Simulation summary

RbNpSbO6 (Imma) by r2SCAN → net magnetization 0.00 μB/atom